Computed values

With DFT (r2SCAN), we obtain for FeTe2 (Pa-3, #205) a largest atomic moment of 3.18 μB, a magnetisation of 0.00 T, a size of the spin polarisation at Fermi level of 0.0 % and a lead of parallel spins over the best other order of -66 meV per magnetic atom.
Calculations on Ba3Mn2Cd4Sb6 (C2/m) with r²SCAN+rVV10 yield a largest atomic moment of 4.27 μB, a magnetisation of 0.00 T and a lead of parallel spins over the best other order of -136 meV per magnetic atom.
Calculations on Th4Sb3 (I-43d) with DFT (r2SCAN) yield a largest atomic moment of 0.25 μB, a magnetisation of 0.11 T, a size of the spin polarisation at Fermi level of 34 % and a lead of parallel spins over the best other order of 12.7 meV per magnetic atom.
With DFT (r2SCAN), we obtain for BiVS2 (P63/mmc, #194) a largest atomic moment of 1.29 μB, a magnetisation of 0.00 T, a size of the spin polarisation at Fermi level of 0.0 % and a lead of parallel spins over the best other order of -86.9 meV per magnetic atom.